First-principles data

## YNi5B2 (space group Immm)
DFT-LDA results
density of states within about 0.4 eV of the Fermi level: 0.529 states/eV per atom

## ZrCoPt2 (space group I4/mmm)
EAM (force field) results
volume: 15.7 Å³ per atom

## Pt5Ni4, (001) film, about 8 Å thick ({210} on the underlying cubic axes), with Au for the outermost Ni
r2SCAN meta-GGA results
theoretical band gap: 0.00 eV

## Al₂Ga₂PAs₃ (space group #38), neutral Va_As (site 1 of 2), pure-element reservoirs, 32-atom supercell
HSE06 hybrid DFT results
remark: doubtful: it includes the strain energy of another functional's geometry
defect formation energy: 3.95 eV

## Ta5Ru (space group Cmmm), (010) surface, 6.8 Å film
DFT (PBEsol) results
surface energy: 2.98 J/m²

## germanium monotelluride (GeTe) (space group #19)
r²SCAN+rVV10 results
remark: doubtful: it relaxed to a cell whose proportions differ from the given one's by over 8%
theoretical smallest direct gap: 1.222 eV

## Ca2RhIn3 (space group P63/mmc), (10-10) surface, 15.3 Å film
DFT (PBEsol) results
density of states within about 0.2 eV of the Fermi level: 0.586 states/eV per atom

## Ge₂ZrF₈ (space group #12)
HISS results
remark: doubtful
hole mass (harmonic mean over directions): 1.672 m_e